HSE06 run on Cd3O2S in No. 9 finished: theoretical bandgap energy = 1.1 eV
HSE06 run on ordered W0.5Mo0.5O3 in No. 156 finished: theoretical bandgap energy = 3.4 eV
r2SCAN run on GaNTi3 in No. 221 finished: theoretical bandgap energy = 0.0 eV
r2SCANh run on Ga16O40RhSbSn6 in No. 1 finished: theoretical bandgap energy = 1.6 eV